We ran DFT (r2SCAN) on N_As at the Ga core of the 90° Shockley partial dislocation in gallium arsenide (space group F$\bar{4}$3m) (Burgers vector 1/6⟨112⟩, line along ⟨110⟩, glide plane (111), core structure: glide set, with the double-period reconstruction, one defect per 16.0 Å of line) and found that its shortest interatomic distance from N in the bulk crystal (charge state 0) is 2.07 Å, its q_Löwdin(N), bulk, defect charge 0 is -0.71 e and its bulk defect relaxation volume (q = 0) is -29.3 Å³.
We ran DFT (r2SCAN) on N interstitial at the C core of the vacancy-type Frank partial in silicon carbide (space group P6$_3$mc) (polytype 4H, Burgers vector b = 1/4[0001], line sense ⟨11-20⟩, fault lying in (0001), best core structure located, defects 12.3 Å apart along the core) and found that its shortest interatomic distance from N in the bulk crystal (charge state 0) is 1.38 Å, its q_Löwdin(N), bulk, defect charge 0 is -0.73 e, its local magnetic moment of N in the bulk host, charge state 0 (Hirshfeld partitioning) is 0.10 μ_B and its bulk defect relaxation volume (q = 0) is 11.4 Å³.
We ran DFT (r2SCAN) on N on B's site at the perfect screw dislocation in BN (space group F-43m) (Burgers vector 1/2⟨110⟩, line along ⟨110⟩, lowest core structure found, one defect per 10.2 Å of line) and found that its shortest interatomic distance to N at the core in charge state -1 is 1.33 Å, its Löwdin charge on N at the dislocation core in charge state -1 is 0.08 e, its Hirshfeld μ(N), core site, charge state -1 is 0.39 μ_B, its core-centre distance of the minimum-energy site, charge -1 is 0.6 Å and its excess Voronoi volume of its most stable site in the clean dislocation core, for charge state -1 is 11.2 %.